Calculated properties

Calculations on the (11-20) surface of TiCuAl2 in R-3m (5.6 Å film) with r2SCAN+D3(BJ) yield a mean density of states in a window of roughly ±0.2 eV centred on E$_F$ of 0.658 states/eV per atom.
Calculations on Cd$_2$Hg$_3$S$_2$Se$_2$Te in Pm with PET-OMat-S (machine-learned potential) yield a bulk modulus B$_0$ of 43 GPa.
Calculations on FePt$_5$ in C2/m with r2SCAN yield a Pt–neighbour distance averaged over the 12 closest atoms of 2.772 Å.
With HSE06, we obtain for Zr2Co12GaSi6 in Pm (close pair) (remark: doubtful: it includes the strain energy of another functional's geometry) a pair interaction energy E$_{int}$ (negative values indicate attraction) of 0.646 eV.